r2SCAN with HSE06's shift gives amorphous SiS (remark: a learned potential made the glass; this method failed a lab check: Tauc gap, between like materials) a computed optical band gap (Tauc) of 2.21 eV.

r2SCAN with HSE06's shift predicts that amorphous Zr–Si–Y–O (17 at.% Zr, 12.6 at.% Si, 4.4 at.% Y and 65.9 at.% O) (remark: a learned potential made the glass) has a computed optical band gap (Tauc) of 5.39 eV and a real part of the refractive index at 633 nm of 1.917.

r2SCAN with HSE06's shift gives amorphous GeAsS (atomic ratio Ge:As:S = 31:31:38) (remark: a learned potential made the glass; this method failed a lab check: Tauc gap, between like materials) a computed optical band gap (Tauc) of 1.22 eV.

r2SCAN with HSE06's shift predicts that amorphous GeAsSe (atomic ratio Ge:As:Se = 32:14:54) (remark: a learned potential made the glass; this method failed a lab check: Tauc gap, between like materials) has a computed optical band gap (Tauc) of 1.41 eV.